At the DFT-PBEsol level, ZrCrCSi (space group R3m, #160) (in the unit cell of TiCrCSi) shows a mean distance to the nearest neighbour of 2.116 Å and a mean distance from the Zr site to its 3 nearest neighbours of 2.200 Å.